Calculations on InPd$_4$Y$_5$ (space group P4/mmm, no. 123) with PET-OMAD-S (machine-learned potential) yield a ΔE$_f$ of -0.81 eV per atom.
Calculations on CuPd$_2$Ca$_2$Ge$_3$ (space group Pm, no. 6) with vdW-DF2 yield a density of electronic states g(E) within roughly 0.4 eV on either side of the Fermi level of 0.557 states/eV per atom.
With PET-OMAD-S (machine-learned potential), we obtain for a (100)-oriented surface of Ti$_2$PdGe$_2$ (space group P4/mbm, no. 127) (d$_{slab}$ = 6.4 Å) a specific surface energy of 1.81 J/m².
Calculations on an isolated sheet of InGeS$_3$ with TM yield an electron affinity (EA) of 4.40 eV.
Calculations on the (11-20) surface of BaSc2S3 (space group P-3m1) (7.6 Å film) with DFT (PBEsol) yield a specific surface energy of 0.85 J/m².
Calculations on a (100)-oriented surface of NiMnSrGe$_2$ (space group I$\bar{4}$m2, no. 119) (d$_{slab}$ = 6.2 Å) with DFT (PBEsol) yield a net magnetization of 0.56 μ_B/atom.
Calculations on the (100) surface of NaO2Cl (space group C2/c) (14.5 Å film) with HSE06 hybrid DFT yield a calculated electronic band gap of 4.54 eV.
With r2SCAN+rVV10, we obtain for a (100)-oriented surface of ZnCdO$_2$ (space group Pna2$_1$, no. 33) (d$_{slab}$ = 14.7 Å) an electron affinity (EA) of 5.09 eV.